When the neutral platinum vacancy (next to 4 Nb and 8 Pt) in intermetallic NbPt$_{6}$Sn [#123] (32 atoms per supercell, pure elements as reference) is calculated with BEEF-vdW (remark: doubtful: it includes the strain energy of another functional's geometry), the E$_{form}$ is 1.2 eV.
We ran HSE06 on a neutral mercury-on-cadmium antisite defect (next to 2 Se and 2 Te) in Cd$_{2}$HgSe$_{2}$Te [#8] (36 atoms per supercell, pure elements as reference) and found that its E$_{form}$ is 0.8 eV.
When neutral helium at an interstitial site in intermetallic HfAuAl [#157] (27 atoms per supercell, pure elements as reference) is calculated with r²SCAN, the E$_{form}$ is 2.7 eV.
When a neutral P vacancy (site 3 of 4) in In2Ga5P4As3 [Cm] (28-atom cell, from the pure elements) is calculated with GGA-PBEsol, the E$_{form}$ is 3.4 eV.